When Pd4Se [P-421c] (-0.5% biaxial strain in the (001) plane) is calculated with LDA (VWN), the calculated electronic band gap is 0.00 eV. As measured, unstrained Pd4Se (P-421c) has a band gap of 0 eV (a metal, no gap).

When VZrN2 [P-3m1, no. 164] (under biaxial strain of -4.5% in the (0001) plane) is calculated with GGA-PBEsol, the strain along the (0001) plane normal is 2.956 %.